Computed values

CuMgNiCoSe4 (Cmm2) | r²SCAN+rVV10 | formation energy: -0.47 eV/atom
Fe₃MnNaO₁₂W₂ (R3) | r²SCAN+U | volume: 12.7 Å³/atom